When the etch step (*O)2SiF2 + HF(g) → (*O)SiF3 + *OH (HF breaking the Si-O back bond, with a neighbouring group of the surface as the proton's relay; once the site has reacted with 1 HF) on amorphous SiO<sub>2</sub> with a surface concentration of 1.4 free –OH sites/nm² (site: Si, initial bonds: F 1.58 Å, F 1.58 Å, O 1.59 Å, O 1.60 Å, bond broken: 1.60 Å, cell area: 1.45 nm²) is calculated with transition-state theory on HSE06-D3(BJ)//r²SCAN+rVV10 with a CCSD(T) cluster correction (remark: r2SCAN+rVV10 missed its lab check on barriers; one patch of a glass that a learned potential made; one site of one small amorphous model; other bonds change too; the surface is metastable, as it has a lower form), the log base 10 of the number of barrier crossings per second per open site from the gas at 25 °C and 1 Torr is -16.0, the log base 10 of the number of barrier crossings per second per open site from the gas at 250 °C and 1 Torr is -7.8, the log base 10 of the number of barrier crossings per second per open site from the gas at 600 °C and 1 Torr is -3.3, the log10 of the rate constant in s⁻¹ for reaction from the adsorbed state at 25 °C is -12.1, the log10 of the rate constant in s⁻¹ for reaction from the adsorbed state at 250 °C is -1.5 and the log10 of the rate constant in s⁻¹ for reaction from the adsorbed state at 600 °C is 4.2.

We ran transition-state theory on rev-vdW-DF2//r²SCAN+rVV10 on the etch step (*Si)3SiF + HCl(g) → (*Si)2SiClF + *SiH (HCl breaking the Si-Si back bond) on Si(111) with a full layer of H, one on each top Si atom (simulation cell with a 1.15 nm² cross-section parallel to the surface) (remark: r2SCAN+rVV10 missed its lab check on barriers) and found that its log10 of the rate in s⁻¹ at which a free site reacts over the barrier with the gas at 1 Torr, 25 °C is -21.6, its log10 of the rate in s⁻¹ at which a free site reacts over the barrier with the gas at 1 Torr, 250 °C is -11.1, its log10 of the rate in s⁻¹ at which a free site reacts over the barrier with the gas at 1 Torr, 600 °C is -5.3, its log10 of the rate constant (s⁻¹) from the adsorbed state at 25 °C is -15.4 and its log10 of the rate constant (s⁻¹) from the adsorbed state at 250 °C is -3.7.

We ran transition-state theory on HSE06-D3(BJ)//r²SCAN+rVV10 on the reaction SiH2Cl2(g) → SiH2Cl* + Cl* (dissociative adsorption) at the two atoms of one dimer (bare Ge and bare Ge) on otherwise H-covered Si0.5Ge0.5(001)-2×1, strained to the lattice of Si (−2.0%) (2.36 nm² cell) (remark: r2SCAN+rVV10 missed its lab check on barriers; one random arrangement of the alloy) and found that its decadic logarithm of the rate per available site in 1/s, from the gas phase over the barrier, at 1 Torr and 400 °C is 1.9, its decadic logarithm of the rate per available site in 1/s, from the gas phase over the barrier, at 1 Torr and 600 °C is 1.8, its decadic logarithm of the rate per available site in 1/s, from the gas phase over the barrier, at 1 Torr and 800 °C is 1.8, its decadic logarithm of the rate per available site in 1/s, from the gas phase over the barrier, at 1 Torr and 1000 °C is 1.9, its log10 of the rate constant in s⁻¹ from the adsorbed state at 400 °C is 8.6 and its log10 of the rate constant in s⁻¹ from the adsorbed state at 600 °C is 9.4.

When the reaction SiH3(g) + Cl* → SiH3Cl(g) (abstraction by a radical) at a surface Ge atom on Ge(111)-Cl surface (cell cross-section 1.25 nm² parallel to the surface) is calculated with transition-state theory on HSE06-D3(BJ)//r²SCAN+rVV10 with a CCSD(T) cluster correction (remark: r2SCAN+rVV10 missed its lab check on barriers), the decadic logarithm of the rate per available site in 1/s, from the gas phase over the barrier, at 1 Torr and 300 °C is 2.9, the decadic logarithm of the rate per available site in 1/s, from the gas phase over the barrier, at 1 Torr and 400 °C is 3.2 and the decadic logarithm of the rate per available site in 1/s, from the gas phase over the barrier, at 1 Torr and 500 °C is 3.4.